First-principles data

ZnNiNb$_2$ (P4/mmm, No. 123)
functional: DFT-r2SCAN
formation energy: -0.11 eV/atom

AuV$_2$N (R$\bar{3}$m, No. 166)
functional: DFT-r2SCAN
magnitude of the N quadrupole coupling constant: 0.170 MHz
highest ν$_{NQR}$(N): 0.127 MHz

Y3RuSi3 (C2/m)
functional: DFT-r2SCAN
K$_0$: 103 GPa

Rh$_5$FeSc$_4$ (P4/mmm, No. 123)
functional: DFT-r2SCAN
⟨q$_{Bader}$⟩(Sc): 1.57 e
⟨q$_{Bader}$⟩(Fe): 0.63 e
⟨q$_{Bader}$⟩(Rh): -1.38 e